| compound | space group | system | theory | Seebeck coefficient at room temperature and a carrier concentration of 1e+18 cm⁻³ [μV/K] | Seebeck coefficient at room temperature and a carrier concentration of 1e+19 cm⁻³ [μV/K] | Seebeck coefficient at room temperature and a carrier concentration of 1e+20 cm⁻³ [μV/K] | Seebeck coefficient at room temperature and a carrier concentration of 1e+21 cm⁻³ [μV/K] |
|---|---|---|---|---|---|---|---|
| β-tridymite silicon dioxide | P63/mmc, no. 194 | p-type carriers | HSE06+SOC | 759 | 561 | 362 | 167 |